Calculated properties

GGA-PBEsol predicts that a neutral missing Zr atom in monoclinic ZrTi2NiSi4 (Pm) (32 atoms per supercell, pure elements as reference) has a formation energy of 3.0 eV.